Calculated properties

amorphous oxide with a metal composition of In:Ga:Zn = 1:3:6, O atom (bonded to 1 In, 1 Ga and 2 Zn; 3.04 Å from the defect) at interstitial H (charge -1; as H on metal; nearest metals Zn at 1.7 Å, Zn at 1.7 Å, Ga at 2.6 Å, Zn at 2.7 Å and Ga at 3.0 Å) | DFT-r2SCAN (remark: not checked against measurements; a learned potential made the glass; usually not the lowest form at this charge; without the cell's charged background, about 0.2 eV higher per unit of positive charge; with the core hole its sign may differ) | initial-state ΔBE(O 1s) vs. the O mean in the defect-free film: 0.12 eV | O 1s binding energy shift without final-state effects, relative to the same atom in the absence of the defect: -0.20 eV
a-InGaZnO4 cooled at a rate of 270 × 10¹² K/s, O atom (bonded to 2 In and 1 Zn; 3.05 Å from the defect) at interstitial H (charge +1; as a hydroxyl; nearest metals Zn at 2.5 Å, In at 2.8 Å, In at 2.8 Å, Ga at 3.0 Å and In at 3.1 Å) | DFT-r2SCAN (remark: not checked against measurements; a learned potential made the glass; without the cell's charged background, about 0.2 eV higher per unit of positive charge; with the core hole its sign may differ) | initial-state ΔBE(O 1s) vs. the O mean in the defect-free film: -0.34 eV | O 1s binding energy shift without final-state effects, relative to the same atom in the absence of the defect: 0.16 eV
In-Ga-O in the amorphous phase (In:Ga at. ratio 1:5), O atom (bonded to 4 Ga; 3.89 Å from the defect) at an O vacancy (charge +2; the missing O was bonded to 2 In and 2 Ga; nearest metals Ga at 2.0 Å, In at 2.4 Å, In at 3.0 Å, Ga at 3.1 Å and In at 3.3 Å) | DFT-r2SCAN (remark: not checked against measurements; a learned potential made the glass; includes a lasting rearrangement of the glass; without the cell's charged background, about 0.2 eV higher per unit of positive charge; with the core hole its sign may differ) | initial-state ΔBE(O 1s) vs. the O mean in the defect-free film: 0.32 eV | O 1s binding energy shift without final-state effects, relative to the same atom in the absence of the defect: 0.31 eV
amorphous oxide with a metal composition of In:Ga:Zn = 1:1:2, O atom (bonded to 2 In and 2 Zn; 3.45 Å from the defect) at an O vacancy holding two H (charge +2; as one H on metal and a hydroxyl; the missing O was bonded to 1 In, 1 Ga and 2 Zn; nearest metals In at 2.0 Å, Zn at 2.2 Å, Zn at 2.4 Å, Ga at 2.6 Å and Zn at 3.5 Å) | DFT-r2SCAN (remark: not checked against measurements; a learned potential made the glass; includes a lasting rearrangement of the glass; without the cell's charged background, about 0.2 eV higher per unit of positive charge; with the core hole its sign may differ) | initial-state ΔBE(O 1s) vs. the O mean in the defect-free film: 0.12 eV | O 1s binding energy shift without final-state effects, relative to the same atom in the absence of the defect: 0.02 eV
amorphous oxide with a metal composition of In:Ga:Zn = 2:3:1, O atom (bonded to 2 In and 2 Ga; 3.30 Å from the defect) at an O vacancy (charge 0; the missing O was bonded to 1 In, 1 Ga and 1 Zn; nearest metals Ga at 1.4 Å, Zn at 2.0 Å, In at 2.0 Å, In at 3.3 Å and Zn at 3.4 Å) | DFT-r2SCAN (remark: not checked against measurements; a learned potential made the glass; with the core hole its sign may differ) | initial-state ΔBE(O 1s) vs. the O mean in the defect-free film: 0.09 eV | O 1s binding energy shift without final-state effects, relative to the same atom in the absence of the defect: -0.12 eV
amorphous oxide with a metal composition of In:Ga:Zn = 4:1:1, O atom (bonded to 4 In; 3.05 Å from the defect) at an O vacancy (charge 0; the missing O was bonded to 3 In and 1 Zn; nearest metals In at 1.7 Å, In at 2.1 Å, Zn at 2.3 Å, In at 2.4 Å and Zn at 3.3 Å) | DFT-r2SCAN (remark: not checked against measurements; a learned potential made the glass; it may ionize in a larger cell; with the core hole its sign may differ) | initial-state ΔBE(O 1s) vs. the O mean in the defect-free film: 0.06 eV | O 1s binding energy shift without final-state effects, relative to the same atom in the absence of the defect: -0.13 eV
amorphous oxide with a metal composition of In:Ga:Zn = 2:1:2, O atom (bonded to 2 In and 2 Zn; 2.85 Å from the defect) at an O vacancy holding two H (charge 0; as two H on metals; the missing O was bonded to 2 In, 1 Ga and 1 Zn; nearest metals Zn at 1.9 Å, In at 2.2 Å, Ga at 2.3 Å, In at 2.6 Å and Zn at 3.1 Å) | DFT-r2SCAN (remark: not checked against measurements; a learned potential made the glass; includes a lasting rearrangement of the glass; with the core hole its sign may differ) | initial-state ΔBE(O 1s) vs. the O mean in the defect-free film: -0.27 eV | O 1s binding energy shift without final-state effects, relative to the same atom in the absence of the defect: 0.10 eV
amorphous oxide with a metal composition of In:Ga:Zn = 3:1:2, O atom (neighbours Ga at 1.87 Å (which has 3 O), In at 2.06 Å (5 O), In at 2.15 Å (6 O); 3.54 Å from the defect) at an O vacancy holding one H (charge -1; as H on metal; the missing O was bonded to 2 In, 1 Ga and 1 Zn; nearest metals Ga at 1.9 Å, Zn at 1.9 Å, In at 2.1 Å, In at 2.3 Å and In at 3.7 Å) | DFT-r2SCAN (remark: not checked against measurements; a learned potential made the glass; metals trap two of the electrons, and in HSE06 such forms are almost never as stable as charge +1; without the cell's charged background, about 0.2 eV higher per unit of positive charge; with the core hole its sign may differ) | initial-state ΔBE(O 1s) vs. the O mean in the defect-free film: -0.15 eV | O 1s binding energy shift without final-state effects, relative to the same atom in the absence of the defect: -0.66 eV